{"formula": "Bi₂Sn₂Au₃", "sg": "C2/m, no. 12", "case": "As(Bi) center, 12.5% As", "xc": "r2SCAN meta-GGA", "density of states within about 0.4 eV of the Fermi level [states/eV per atom]": 0.378}
{"formula": "K2ThAu2Te4", "sg": "C2/m", "case": "(010) surface, 9.1 Å film", "xc": "r2SCAN meta-GGA", "surface energy [J/m²]": 0.52}
{"formula": "CuFrF₃", "sg": "I4/mcm, no. 140", "case": "(100)-oriented surface, 6.6 Å film", "xc": "vdW-DF2", "remark": "doubtful", "work function [eV]": 6.47}
{"formula": "NiSc₅Mg₄", "sg": "P4/mmm, no. 123", "case": "(101)-oriented surface, 12.6 Å film", "xc": "r²SCAN+rVV10", "remark": "doubtful: it includes the strain energy of another functional's geometry", "surface energy [J/m²]": 1.36}
{"formula": "Mo₅Ta₃", "sg": "I4/mmm, no. 139", "case": "(100)-oriented surface, 4.5 Å film", "xc": "r2SCAN meta-GGA", "mean distance to the nearest neighbour [Å]": 2.599, "distance between the film's outermost nuclei [Å]": 2.360, "shortest distance between two atoms [Å]": 2.532}
{"formula": "Ga₂ZnPt₂", "sg": "P3̄m1, no. 164", "case": "Ag(Zn) center, 1 in 6", "xc": "r2SCAN meta-GGA", "lattice constant a [Å]": 4.258, "lattice constant c [Å]": 5.201, "mean distance from the doped site to its 6 nearest neighbours [Å]": 2.729, "change in volume per atom [%]": 1.080}
{"formula": "cubic perovskite BZO", "case": "Ca(Ba) center, 1 in 7", "xc": "DFT-LDA", "remark": "doubtful: it includes the strain energy of another functional's geometry", "substitution energy [eV]": 0.96}
{"formula": "Ni₂CoB", "sg": "Cmcm, no. 63", "case": "(110)-oriented surface, 7.8 Å film", "xc": "r2SCAN meta-GGA", "theoretical band gap [eV]": 0.00}